Simulation summary

AmLi6O6 (R-3m) by DFT (r2SCAN) → hole eff. mass (ab plane) 22 m₀
Cl8MgMn3 (R-3m) by r2SCAN+U+rVV10 → hole eff. mass (ab plane) 2.7 m₀
C11H11F5O3S (P-1) by r2SCAN+rVV10 → m_h at 2° to [001] 2.8 m₀, hole eff. mass (3° from bc-plane normal) 13 m₀
CsFeInF6 (C2) by r2SCAN+U → hole effective mass along a 45 m₀
CaGeSe2 (P4/mmm) by DFT (r2SCAN) → hole eff. mass (ab plane) 0.086 m₀, effective hole mass along the crystallographic c axis 0.11 m₀
Cu2S2Se2SnZn (Fmm2) by DFT (r2SCAN) → hole effective mass along a 0.26 m₀, effective hole mass along the crystallographic c axis 0.94 m₀, effective hole mass parallel to b 2.3 m₀
AsCs5F2O4 (Amm2) by r2SCAN+rVV10 → hole effective mass along a 1.2 m₀, effective hole mass parallel to b 48 m₀
C14H8O3 (C2/c) by r2SCAN+rVV10 → hole effective mass along a direction 23° from [101] 5.6 m₀, hole effective mass along a direction 15° from [10−1] 6.3 m₀, effective hole mass parallel to b 11 m₀
LiNa2PS4 (I-42m) by DFT (r2SCAN) → hole eff. mass (ab plane) 1.1 m₀, effective hole mass along the crystallographic c axis 2.3 m₀
C10H12Br4CoN2 (P-1) by r2SCAN+rVV10 → m_h at 8° to [001] 35 m₀
AgBr6CeK (P-31c) by r2SCAN+rVV10 → hole eff. mass (ab plane) 12 m₀
CaFe2I8 (C2/m) by r2SCAN+U+rVV10 → effective hole mass parallel to b 1.3 m₀, hole effective mass at 2 degrees from the direction perpendicular to the ab plane 8.0 m₀, hole band mass in a direction inclined at 2° to [100] 20 m₀
Ba5Bi2 (C2/c) by r2SCAN+rVV10 → hole effective mass along a direction 8° from [101] 1.0 m₀, effective hole mass parallel to b 1.3 m₀, m_h at 28° to [001] 1.6 m₀
O8Ti3Zn2 (P6_3mc) by DFT (r2SCAN) → hole eff. mass (ab plane) 5.3 m₀, effective hole mass along the crystallographic c axis 3.8 m₀
C2H5N3OS (P2_1/c) by r2SCAN+rVV10 → hole band mass in a direction inclined at 4° to [100] 5.5 m₀, effective hole mass parallel to b 12 m₀, hole effective mass at 4 degrees from the direction perpendicular to the ab plane 21 m₀
O11SrTa2V2 (Cm) by DFT (r2SCAN) → effective hole mass parallel to b 1.6 m₀, hole effective mass along a 3.4 m₀